DFT results

Within HSE06, PtCu5 (P4/mmm) is found to have a DOS within ~0.2 eV of E_F of 0.258 states/eV per atom. Sc2PSe (Pmmn) (+1.5% biaxial strain in the (001) plane, other dimensions held) was studied in optPBE-vdW, where its DOS within ~0.2 eV of E_F equals 0.393 states/eV per atom, its strain energy equals 5.636 meV per atom and its mean in-plane stress σ_∥ (positive = tensile) equals 3.012 GPa. UTi2 (Fd-3m) was studied in HSE06, where its DOS within ~0.2 eV of E_F equals 1.172 states/eV per atom. TiB (Pnma) (+1.5% uniaxial strain along [100]) was studied in AM05, where its DOS within ~0.2 eV of E_F equals 0.507 states/eV per atom. Within r2SCAN, B₂Ni₅ (Cmmm, orthorhombic) is found to have a DOS within ~0.2 eV of E_F of 0.603 states/eV per atom, an electron spin polarization in an energy window around E_F of -24.36 % and a largest local magnetic moment (spin contribution) of 0.803 μ_B. Within SCAN, CdSeSnTe (Amm2, orthorhombic) is found to have a DOS within ~0.2 eV of E_F of 0.318 states/eV per atom and a ⟨v_F⟩ of 6.908 10⁵ m/s. CoMoRu₃Ti₃ (P4mm, tetragonal) was studied in HSEsol, where its DOS within ~0.2 eV of E_F equals 0.287 states/eV per atom, its electron spin polarization in an energy window around E_F equals 11.19 % and its largest local magnetic moment (spin contribution) equals 1.948 μ_B. Within r2SCAN+SOC, anti-ThCr2Si2-type Er2BiO2 (I4/mmm) (at 2.5 GPa) is found to have a DOS within ~0.2 eV of E_F of 0.857 states/eV per atom, a largest local magnetic moment (spin contribution) of 2.723 μ_B and a maximum on-site orbital magnetic moment (absolute value) of 2.664 μ_B. Within HSE06, PuRh₃ (Pm3̄m, cubic) (biaxial ε_∥ = +1%, (110) plane) (remark: doubtful: the cells may be in different spin or electronic states, so their differences needn't come from the stated change) is found to have a DOS within ~0.2 eV of E_F of 1.013 states/eV per atom and a ⟨v_F⟩ of 3.330 10⁵ m/s. Br₂IOSb (C2/m, monoclinic) was studied in r2SCAN+D3(BJ), where its DOS within ~0.2 eV of E_F equals 0.318 states/eV per atom. Within optPBE-vdW, AgAu₆Ta (C2/m, monoclinic) is found to have a DOS within ~0.2 eV of E_F of 0.392 states/eV per atom. Within LDA, beta-brass (CuZn) (Pm-3m) (+1.5% biaxial strain in the (111) plane, other dimensions held) is found to have a DOS within ~0.2 eV of E_F of 0.235 states/eV per atom, a ⟨v_F⟩ of 13.21 10⁵ m/s, a strain energy of 6.485 meV per atom and a mean in-plane stress σ_∥ (positive = tensile) of 5.583 GPa. Within HISS, Ag₂Al₆IrNi (Amm2, orthorhombic) is found to have a DOS within ~0.2 eV of E_F of 0.182 states/eV per atom. Within PBEsol, RhCo3 (P-6m2) (+0.5% uniaxial strain along [0001]) is found to have a DOS within ~0.2 eV of E_F of 1.113 states/eV per atom, a ⟨v_F⟩ of 2.935 10⁵ m/s, an electron spin polarization in an energy window around E_F of -24.39 %, a largest local magnetic moment (spin contribution) of 1.729 μ_B, a strain energy of 0.290 meV per atom and a σ (uniaxial, tension positive) of 1.875 GPa. Within LDA, C₄Hf₂TiW (C2/m, monoclinic) is found to have a DOS within ~0.2 eV of E_F of 0.312 states/eV per atom. TaNi (Pm-3m) was studied in r2SCAN (remark: doubtful: a missing or small moment may come from starting with too little spin, or none), where its DOS within ~0.2 eV of E_F equals 1.332 states/eV per atom and its ⟨v_F⟩ equals 3.413 10⁵ m/s. In3Ag2Co2Sb3 (P3m1) was studied in LDA, where its DOS within ~0.2 eV of E_F equals 0.560 states/eV per atom. Within r2SCAN, CoNiRu₂Si₄ (Cmmm, orthorhombic) (biaxial ε_∥ = +0.5%, (010) plane) (remark: doubtful: the average over energy may be far from the value at the Fermi level itself, and can even change the other way) is found to have a DOS within ~0.2 eV of E_F of 0.599 states/eV per atom. Within vdW-DF-cx, CoGaGeSc₂ (C2/m, monoclinic) (-1.5% uniaxial strain parallel to [100]) is found to have a DOS within ~0.2 eV of E_F of 0.663 states/eV per atom. Within r2SCAN+rVV10, Co₂In₂PdPt (P3m1, trigonal) (remark: doubtful: the cells may differ in a second way, such as a distortion that only some of them made, so their differences needn't come from the stated change) is found to have a DOS within ~0.2 eV of E_F of 0.499 states/eV per atom, an electron spin polarization in an energy window around E_F of -29.14 % and a largest local magnetic moment (spin contribution) of 1.858 μ_B. Within r2SCAN, Fe2Pt2PdNi2 (C2/m) (+1% uniaxial strain along [001]) is found to have a DOS within ~0.2 eV of E_F of 0.750 states/eV per atom, an electron spin polarization in an energy window around E_F of -66.06 % and a largest local magnetic moment (spin contribution) of 3.151 μ_B. MnNi₄Pt₃ (P4/mmm, tetragonal) (biaxial ε_∥ = +1%, (001) plane) was studied in LDA (remark: not the ground state), where its DOS within ~0.2 eV of E_F equals 1.634 states/eV per atom, its electron spin polarization in an energy window around E_F equals -5.66 % and its largest local magnetic moment (spin contribution) equals 2.724 μ_B. HfPd₂Se₆ (C2/m, monoclinic) (biaxial ε_∥ = -1%, (010) plane) was studied in rVV10, where its DOS within ~0.2 eV of E_F equals 0.238 states/eV per atom, its strain energy equals 1.108 meV per atom and its mean in-plane stress σ_∥ (positive = tensile) equals -0.711 GPa. CrB-type GeY (Cmcm, orthorhombic) was studied in PBEsol, where its DOS within ~0.2 eV of E_F equals 0.501 states/eV per atom, its ⟨v_F⟩ equals 4.732 10⁵ m/s, its Voigt–Reuss–Hill shear modulus equals 58.98 GPa, its isotropic Young's modulus in the Voigt–Reuss–Hill (VRH) scheme equals 144.3 GPa, its Poisson's ratio (Voigt–Reuss–Hill average) equals 0.224 and its polycrystalline longitudinal elastic wave velocity v_l equals 5.215 km s⁻¹. Within r2SCAN, CdGa₂Ir₂ (P4/mbm, tetragonal) (lattice parameters set to MgIr₂Ga₂ values) is found to have a DOS within ~0.2 eV of E_F of 0.239 states/eV per atom. CrPt₅ (P4/mmm, tetragonal) (+1% (001) biaxial strain, out-of-plane dimension fixed) was studied in vdW-DF2, where its DOS within ~0.2 eV of E_F equals 1.614 states/eV per atom and its electron spin polarization in an energy window around E_F equals 20.76 %. β-MoGe2 (I4/mmm) (-1.5% uniaxial strain along [100]) was studied in TASK, where its DOS within ~0.2 eV of E_F equals 0.139 states/eV per atom. CGaTi₃ (Pm3̄m, cubic) (biaxial ε_∥ = +1.5%, (001) plane) was studied in vdW-DF, where its DOS within ~0.2 eV of E_F equals 0.723 states/eV per atom, its strain energy equals 6.728 meV per atom and its mean in-plane stress σ_∥ (positive = tensile) equals 4.642 GPa. Within r2SCAN, AlRu₃Ti₄ (Pmmm, orthorhombic) is found to have a DOS within ~0.2 eV of E_F of 0.435 states/eV per atom. In₅Pt₂Zr (I4/mmm, tetragonal) was studied in r2SCAN, where its DOS within ~0.2 eV of E_F equals 0.238 states/eV per atom. ZrRuCoIn (F-43m) was studied in vdW-DF2, where its DOS within ~0.2 eV of E_F equals 0.181 states/eV per atom and its ⟨v_F⟩ equals 3.344 10⁵ m/s. LaNiO₃ (Imma, orthorhombic) was studied in HSEsol, where its DOS within ~0.2 eV of E_F equals 0.185 states/eV per atom.